{"formula": "ordered Ba₀.₂₅Sr₀.₇₅ZrO₃", "sg": "Pm", "case": "(010) surface plane", "xc": "G0W0 from r2SCAN, with the vacuum from r2SCAN", "remark": "from the mean of two faces 1.8 eV apart", "electron affinity by G0W0 at the most stable face [eV]": 0.37, "ionisation energy by G0W0 at the most stable face [eV]": 6.07}